bilayer of BiTeI (Te-Bi-I from the bottom) in AbC BcA stacking, bottom-up stacking notation, uppercase anions
functional: rev-vdW-DF2
remark: not checked against measurements; sensitive to the choice of valence shells
E<sub>rel</sub> (reference: AbC AbC stacking): 11.12 meV per unit cell
van der Waals gap (distance between facing atomic planes): 3.262 Å

a parallel bilayer of MgCl2 in AbC BcA stacking, sites lettered from the bottom, anions in capitals
functional: r2SCAN+rVV10
remark: not checked against measurements
E<sub>rel</sub> (reference: AbC AbC stacking): -0.26 meV per unit cell

parallel bilayer of CdI2-type ZnBr2 on SnSe2 midway between AbC AbC and AbC BcA stacking, site letters run upward, cations lowercase and anions uppercase, layers constrained to equal in-plane lattice constants
functional: r2SCAN+rVV10
remark: not checked against measurements
E<sub>rel</sub> (reference: AbC AbC stacking): 14.42 meV per unit cell
van der Waals gap (distance between facing atomic planes): 3.374 Å
electrostatic potential jump from the vacuum below to the vacuum above: 77.9 mV

PtSSe (Se-Pt-S from the top) on HfS<sub>2</sub> in the AbC BcA stacking, site letters run upward, cations lowercase and anions uppercase, layers constrained to equal in-plane lattice constants
functional: r2SCAN+rVV10
remark: not checked against measurements
E<sub>rel</sub> (reference: AbC AbC stacking): 19.08 meV per unit cell
van der Waals gap (distance between facing atomic planes): 3.079 Å
electrostatic potential jump from the vacuum below to the vacuum above: 690.7 mV
interlayer C-mode frequency (rigid-layer approximation): 12.8 cm⁻¹
rigid-layer compressional mode frequency: 28.7 cm⁻¹
interlayer charge transfer (electrons moved from the lower to the upper layer): 1.44 ×10¹² cm⁻²

parallel bilayer of CdI2-type ZnI2 midway between AbC AbC and AbC BcA stacking, bottom-up stacking notation, uppercase anions
functional: LDA
remark: not checked against measurements
E<sub>rel</sub> (reference: AbC AbC stacking): 18.39 meV per unit cell
van der Waals gap (distance between facing atomic planes): 3.525 Å

parallel bilayer of CaI2 in AbC CaB stacking, bottom-up stacking notation, uppercase anions
functional: rev-vdW-DF2
remark: not checked against measurements; sensitive to the choice of valence shells
E<sub>rel</sub> (reference: AbC AbC stacking): 74.72 meV per unit cell
van der Waals gap (distance between facing atomic planes): 4.163 Å

a bilayer of HfSSe (S-Hf-Se from the bottom) on ZrS2 with its upper layer shifted 1/6 of the cell's long diagonal from AbC CaB stacking, sites lettered from the bottom, anions in capitals, strained to a common lattice, AbC AbC is at 1/3
functional: r2SCAN+rVV10
remark: not checked against measurements
E<sub>rel</sub> (reference: AbC AbC stacking): 47.11 meV per unit cell
van der Waals gap (distance between facing atomic planes): 3.345 Å
electrostatic potential jump from the vacuum below to the vacuum above: -19.2 mV

AbC BcA stacking configuration of parallel bilayer GeI<sub>2</sub>, bottom-up stacking notation, uppercase anions
functional: HSE06-D3(BJ) on r2SCAN+rVV10 geometries
remark: not checked against measurements; sensitive to the layer spacing, which this method didn't relax
E<sub>rel</sub> (reference: AbC AbC stacking): 9.38 meV per unit cell